DFT results

r²SCAN gives amorphous cobalt-niobium-silicon (75 at.% Co, 10 at.% Nb and 15 at.% Si) (remark: a learned potential made the glass; some cells are partly ordered) a vibrational specific heat (harmonic, T = 100 K) of 0.227 J/(g K), a vibrational specific heat (harmonic, T = 150 K) of 0.309 J/(g K), a vibrational specific heat (harmonic, T = 200 K) of 0.353 J/(g K), a vibrational specific heat (harmonic, T = 250 K) of 0.378 J/(g K), a vibrational specific heat (harmonic, T = 300 K) of 0.393 J/(g K) and a vibrational specific heat (harmonic, T = 400 K) of 0.409 J/(g K).

r²SCAN predicts that amorphous cobalt-chromium-phosphorus (76 at.% Co, 12 at.% Cr and 12 at.% P) (remark: a learned potential made the glass) has a vibrational specific heat (harmonic, T = 500 K) of 0.440 J/(g K) and a vibrational specific heat (harmonic, T = 600 K) of 0.445 J/(g K).

r2SCAN+rVV10 predicts that non-crystalline Ti20.7Zr12.7O66.7 (remark: a learned potential made the glass) has a vibrational specific heat (harmonic, T = 100 K) of 0.206 J/(g K), a vibrational specific heat (harmonic, T = 150 K) of 0.336 J/(g K), a vibrational specific heat (harmonic, T = 200 K) of 0.439 J/(g K), a vibrational specific heat (harmonic, T = 250 K) of 0.516 J/(g K), a vibrational specific heat (harmonic, T = 300 K) of 0.572 J/(g K) and a vibrational specific heat (harmonic, T = 400 K) of 0.645 J/(g K).

r2SCAN+rVV10 gives amorphous Sb32Ge7Se61 (remark: a learned potential made the glass) a vibrational specific heat (harmonic, T = 500 K) of 0.267 J/(g K) and a vibrational specific heat (harmonic, T = 600 K) of 0.268 J/(g K).

r2SCAN+rVV10 gives non-crystalline germanium-sulfur (38 at.% Ge and 62 at.% S) (remark: a learned potential made the glass) a vibrational specific heat (harmonic, T = 500 K) of 0.503 J/(g K) and a vibrational specific heat (harmonic, T = 600 K) of 0.509 J/(g K).

r2SCAN+rVV10 predicts that amorphous Hf62Nb38 oxide (remark: a learned potential made the glass) has a vibrational specific heat (harmonic, T = 100 K) of 0.136 J/(g K), a vibrational specific heat (harmonic, T = 150 K) of 0.204 J/(g K), a vibrational specific heat (harmonic, T = 200 K) of 0.258 J/(g K), a vibrational specific heat (harmonic, T = 250 K) of 0.299 J/(g K), a vibrational specific heat (harmonic, T = 300 K) of 0.329 J/(g K) and a vibrational specific heat (harmonic, T = 400 K) of 0.368 J/(g K).

r2SCAN+rVV10 predicts that non-crystalline arsenic-antimony-phosphorus-sulfur (50 at.% As, 9 at.% Sb, 9 at.% P and 32 at.% S) (remark: a learned potential made the glass) has a vibrational specific heat (harmonic, T = 500 K) of 0.393 J/(g K) and a vibrational specific heat (harmonic, T = 600 K) of 0.396 J/(g K).

r2SCAN+rVV10 predicts that non-crystalline antimony-tellurium-sulfur (15 at.% Sb, 65 at.% Te and 20 at.% S) (remark: a learned potential made the glass) has a vibrational specific heat (harmonic, T = 500 K) of 0.229 J/(g K) and a vibrational specific heat (harmonic, T = 600 K) of 0.230 J/(g K).

r2SCAN+rVV10 gives amorphous Si65B29Y6 oxynitride with 38% N (remark: a learned potential made the glass) a vibrational specific heat (harmonic, T = 100 K) of 0.222 J/(g K), a vibrational specific heat (harmonic, T = 150 K) of 0.367 J/(g K), a vibrational specific heat (harmonic, T = 200 K) of 0.496 J/(g K), a vibrational specific heat (harmonic, T = 250 K) of 0.609 J/(g K), a vibrational specific heat (harmonic, T = 300 K) of 0.705 J/(g K) and a vibrational specific heat (harmonic, T = 400 K) of 0.855 J/(g K).

r2SCAN+rVV10 gives non-crystalline Si15.2Al10.8P7.8O66.2 (remark: a learned potential made the glass) a vibrational specific heat (harmonic, T = 500 K) of 0.972 J/(g K) and a vibrational specific heat (harmonic, T = 600 K) of 1.04 J/(g K).

r2SCAN+rVV10 gives non-crystalline germanium-sulfur (42 at.% Ge and 58 at.% S) (remark: a learned potential made the glass) a vibrational specific heat (harmonic, T = 500 K) of 0.488 J/(g K) and a vibrational specific heat (harmonic, T = 600 K) of 0.494 J/(g K).

r2SCAN+rVV10 predicts that non-crystalline Si28.3Ti5O66.7 (remark: a learned potential made the glass) has a vibrational specific heat (harmonic, T = 100 K) of 0.265 J/(g K), a vibrational specific heat (harmonic, T = 150 K) of 0.410 J/(g K), a vibrational specific heat (harmonic, T = 200 K) of 0.531 J/(g K), a vibrational specific heat (harmonic, T = 250 K) of 0.633 J/(g K), a vibrational specific heat (harmonic, T = 300 K) of 0.719 J/(g K) and a vibrational specific heat (harmonic, T = 400 K) of 0.850 J/(g K).

r2SCAN+rVV10 predicts that non-crystalline Ta22Si7.7O70.3 (remark: a learned potential made the glass) has a vibrational specific heat (harmonic, T = 100 K) of 0.141 J/(g K), a vibrational specific heat (harmonic, T = 150 K) of 0.207 J/(g K), a vibrational specific heat (harmonic, T = 200 K) of 0.258 J/(g K), a vibrational specific heat (harmonic, T = 250 K) of 0.298 J/(g K), a vibrational specific heat (harmonic, T = 300 K) of 0.330 J/(g K) and a vibrational specific heat (harmonic, T = 400 K) of 0.374 J/(g K).

r2SCAN+rVV10 gives non-crystalline germanium-selenium (26 at.% Ge and 74 at.% Se) (remark: a learned potential made the glass) a vibrational specific heat (harmonic, T = 100 K) of 0.216 J/(g K), a vibrational specific heat (harmonic, T = 150 K) of 0.261 J/(g K), a vibrational specific heat (harmonic, T = 200 K) of 0.284 J/(g K), a vibrational specific heat (harmonic, T = 250 K) of 0.296 J/(g K), a vibrational specific heat (harmonic, T = 300 K) of 0.304 J/(g K) and a vibrational specific heat (harmonic, T = 400 K) of 0.312 J/(g K).

r2SCAN+rVV10 gives non-crystalline Nb20.4Ti9.6O70.1 (remark: a learned potential made the glass) a vibrational specific heat (harmonic, T = 100 K) of 0.211 J/(g K), a vibrational specific heat (harmonic, T = 150 K) of 0.326 J/(g K), a vibrational specific heat (harmonic, T = 200 K) of 0.414 J/(g K), a vibrational specific heat (harmonic, T = 250 K) of 0.480 J/(g K), a vibrational specific heat (harmonic, T = 300 K) of 0.530 J/(g K) and a vibrational specific heat (harmonic, T = 400 K) of 0.595 J/(g K).

r²SCAN predicts that amorphous iron-silicon-boron (73 at.% Fe, 5 at.% Si and 22 at.% B) (remark: a learned potential made the glass) has a vibrational specific heat (harmonic, T = 100 K) of 0.228 J/(g K), a vibrational specific heat (harmonic, T = 150 K) of 0.334 J/(g K), a vibrational specific heat (harmonic, T = 200 K) of 0.400 J/(g K), a vibrational specific heat (harmonic, T = 250 K) of 0.443 J/(g K), a vibrational specific heat (harmonic, T = 300 K) of 0.472 J/(g K) and a vibrational specific heat (harmonic, T = 400 K) of 0.505 J/(g K).

r²SCAN predicts that amorphous tungsten-copper (57 at.% W and 43 at.% Cu) (remark: a learned potential made the glass; the alloy has partly unmixed; some cells are partly ordered) has a vibrational specific heat (harmonic, T = 100 K) of 0.129 J/(g K), a vibrational specific heat (harmonic, T = 150 K) of 0.157 J/(g K), a vibrational specific heat (harmonic, T = 200 K) of 0.169 J/(g K), a vibrational specific heat (harmonic, T = 250 K) of 0.176 J/(g K), a vibrational specific heat (harmonic, T = 300 K) of 0.180 J/(g K) and a vibrational specific heat (harmonic, T = 400 K) of 0.184 J/(g K).

r2SCAN+rVV10 predicts that amorphous Sn13Sb6Ge5Se76 (remark: a learned potential made the glass) has a vibrational specific heat (harmonic, T = 100 K) of 0.210 J/(g K), a vibrational specific heat (harmonic, T = 150 K) of 0.245 J/(g K), a vibrational specific heat (harmonic, T = 200 K) of 0.262 J/(g K), a vibrational specific heat (harmonic, T = 250 K) of 0.271 J/(g K), a vibrational specific heat (harmonic, T = 300 K) of 0.276 J/(g K) and a vibrational specific heat (harmonic, T = 400 K) of 0.281 J/(g K).

r2SCAN+rVV10 predicts that non-crystalline Si17.9B14.7Zr3.2O64.2 (remark: a learned potential made the glass) has a vibrational specific heat (harmonic, T = 500 K) of 0.957 J/(g K) and a vibrational specific heat (harmonic, T = 600 K) of 1.03 J/(g K).

r2SCAN+rVV10 predicts that non-crystalline germanium-tellurium-sulfur (19 at.% Ge, 44 at.% Te and 37 at.% S) (remark: a learned potential made the glass; the alloy has partly unmixed) has a vibrational specific heat (harmonic, T = 100 K) of 0.200 J/(g K), a vibrational specific heat (harmonic, T = 150 K) of 0.239 J/(g K), a vibrational specific heat (harmonic, T = 200 K) of 0.261 J/(g K), a vibrational specific heat (harmonic, T = 250 K) of 0.274 J/(g K), a vibrational specific heat (harmonic, T = 300 K) of 0.283 J/(g K) and a vibrational specific heat (harmonic, T = 400 K) of 0.292 J/(g K).

r2SCAN+rVV10 predicts that non-crystalline germanium-selenium (34 at.% Ge and 66 at.% Se) (remark: a learned potential made the glass) has a vibrational specific heat (harmonic, T = 500 K) of 0.318 J/(g K) and a vibrational specific heat (harmonic, T = 600 K) of 0.320 J/(g K).

r2SCAN+rVV10 predicts that non-crystalline germanium-silicon-sulfur (40 at.% Ge, 23 at.% Si and 37 at.% S) (remark: a learned potential made the glass) has a vibrational specific heat (harmonic, T = 100 K) of 0.259 J/(g K), a vibrational specific heat (harmonic, T = 150 K) of 0.346 J/(g K), a vibrational specific heat (harmonic, T = 200 K) of 0.401 J/(g K), a vibrational specific heat (harmonic, T = 250 K) of 0.436 J/(g K), a vibrational specific heat (harmonic, T = 300 K) of 0.459 J/(g K) and a vibrational specific heat (harmonic, T = 400 K) of 0.486 J/(g K).

r2SCAN+rVV10 gives amorphous Ge10Se76S14 (remark: a learned potential made the glass) a vibrational specific heat (harmonic, T = 100 K) of 0.235 J/(g K), a vibrational specific heat (harmonic, T = 150 K) of 0.281 J/(g K), a vibrational specific heat (harmonic, T = 200 K) of 0.305 J/(g K), a vibrational specific heat (harmonic, T = 250 K) of 0.318 J/(g K), a vibrational specific heat (harmonic, T = 300 K) of 0.326 J/(g K) and a vibrational specific heat (harmonic, T = 400 K) of 0.335 J/(g K).

r2SCAN+rVV10 predicts that non-crystalline Si20.9Ca18.6O60.5 (remark: a learned potential made the glass) has a vibrational specific heat (harmonic, T = 500 K) of 0.905 J/(g K) and a vibrational specific heat (harmonic, T = 600 K) of 0.950 J/(g K).

r²SCAN gives amorphous Mo70Co30 (remark: a learned potential made the glass; some cells are partly ordered) a vibrational specific heat (harmonic, T = 500 K) of 0.287 J/(g K) and a vibrational specific heat (harmonic, T = 600 K) of 0.289 J/(g K).

r2SCAN+rVV10 predicts that non-crystalline Si21.7Ca12.4Zr3.4O62.5 (remark: a learned potential made the glass) has a vibrational specific heat (harmonic, T = 100 K) of 0.270 J/(g K), a vibrational specific heat (harmonic, T = 150 K) of 0.414 J/(g K), a vibrational specific heat (harmonic, T = 200 K) of 0.526 J/(g K), a vibrational specific heat (harmonic, T = 250 K) of 0.615 J/(g K), a vibrational specific heat (harmonic, T = 300 K) of 0.686 J/(g K) and a vibrational specific heat (harmonic, T = 400 K) of 0.789 J/(g K).

r2SCAN+rVV10 gives non-crystalline In20.8Sn9.3Zn5.4Si3.1O61.4 (remark: a learned potential made the glass) a vibrational specific heat (harmonic, T = 500 K) of 0.455 J/(g K) and a vibrational specific heat (harmonic, T = 600 K) of 0.469 J/(g K).

r2SCAN+rVV10 predicts that non-crystalline germanium-tellurium-sulfur (8 at.% Ge, 60 at.% Te and 32 at.% S) (remark: a learned potential made the glass) has a vibrational specific heat (harmonic, T = 100 K) of 0.193 J/(g K), a vibrational specific heat (harmonic, T = 150 K) of 0.224 J/(g K), a vibrational specific heat (harmonic, T = 200 K) of 0.240 J/(g K), a vibrational specific heat (harmonic, T = 250 K) of 0.249 J/(g K), a vibrational specific heat (harmonic, T = 300 K) of 0.254 J/(g K) and a vibrational specific heat (harmonic, T = 400 K) of 0.260 J/(g K).

r2SCAN+rVV10 predicts that amorphous Si60Y40 oxide (remark: a learned potential made the glass) has a vibrational specific heat (harmonic, T = 500 K) of 0.713 J/(g K) and a vibrational specific heat (harmonic, T = 600 K) of 0.750 J/(g K).

r2SCAN+rVV10 predicts that amorphous 70.5SiO2–10.4CaO–13.2Na2O–5.9MgO (mol%) (remark: a learned potential made the glass) has a vibrational specific heat (harmonic, T = 500 K) of 0.986 J/(g K) and a vibrational specific heat (harmonic, T = 600 K) of 1.04 J/(g K).

r2SCAN+rVV10 predicts that non-crystalline Ta11.4Zr10Y6.7Sc5.4O66.6 (remark: a learned potential made the glass) has a vibrational specific heat (harmonic, T = 100 K) of 0.158 J/(g K), a vibrational specific heat (harmonic, T = 150 K) of 0.241 J/(g K), a vibrational specific heat (harmonic, T = 200 K) of 0.305 J/(g K), a vibrational specific heat (harmonic, T = 250 K) of 0.352 J/(g K), a vibrational specific heat (harmonic, T = 300 K) of 0.387 J/(g K) and a vibrational specific heat (harmonic, T = 400 K) of 0.431 J/(g K).

r2SCAN+rVV10 gives non-crystalline Si31.3Ba3.1O65.6 (remark: a learned potential made the glass) a vibrational specific heat (harmonic, T = 500 K) of 0.839 J/(g K) and a vibrational specific heat (harmonic, T = 600 K) of 0.893 J/(g K).